Computed values

RuPt (space group R-3m) by DFT-r2SCAN (remark: without LO-TO splitting) -> top zone-centre optical mode 274 cm-1
LaThN2I (space group P21/m), at 2 GPa by SevenNet-0+D3(BJ) (machine-learned potential) (remark: without LO-TO splitting) -> top zone-centre optical mode 586 cm-1
Ba2RuAlO6 (space group Fm-3m), +4.5% shear strain between [110] and [001] by SevenNet-l3i5 (machine-learned potential) (remark: not the ground state; without LO-TO splitting) -> top zone-centre optical mode 681 cm-1
LuCoIrGe2 (space group I-4m2) by vdW-DF2 (remark: without LO-TO splitting) -> top zone-centre optical mode 278 cm-1
ZrIrCoAl (space group F-43m), +2.4% biaxial strain in the (001) plane by DFT-HSE06 (remark: without LO-TO splitting) -> top zone-centre optical mode 294 cm-1
ZrSi2C3 (space group Imm2), +3% uniaxial strain along [010], other dimensions held by DFT-PBEsol (remark: without LO-TO splitting) -> top zone-centre optical mode 761 cm-1
NbCoMo4 (space group Cmmm) by SevenNet-l3i5 (machine-learned potential) (remark: without LO-TO splitting) -> top zone-centre optical mode 228 cm-1
Rb2NaP (space group P63/mmc), -0.75% biaxial strain in the (0001) plane by DFT-r2SCAN (remark: without LO-TO splitting) -> top zone-centre optical mode 179 cm-1
TiNb2WN4 (space group P3m1) by PET-OMAD-S (machine-learned potential) (remark: without LO-TO splitting) -> top zone-centre optical mode 617 cm-1
CdInGaTe4 (space group I-4) by DFT-PBEsol (remark: without LO-TO splitting) -> top zone-centre optical mode 210 cm-1
NbV2N (space group C2/m) by DFT-PBEsol (remark: without LO-TO splitting) -> top zone-centre optical mode 720 cm-1
In2ZnGeN4 (space group Pm) by MACE-MPA-0 (machine-learned potential) (remark: without LO-TO splitting) -> top zone-centre optical mode 650 cm-1
Nb2Pt (space group I4/mcm), +1.6% biaxial strain in the (001) plane by DFT-PBEsol (remark: without LO-TO splitting) -> top zone-centre optical mode 273 cm-1
GaSc2Al3N6 (space group P3m1) by PET-OMAD-S (machine-learned potential) (remark: without LO-TO splitting) -> top zone-centre optical mode 766 cm-1
TlNbOBr4 (space group C2) by r2SCAN+rVV10 (remark: without LO-TO splitting) -> top zone-centre optical mode 695 cm-1
Ba4PBiO (space group I4mm), +1.5% shear strain between [100] and [001] by DFT-PBEsol (remark: without LO-TO splitting) -> top zone-centre optical mode 290 cm-1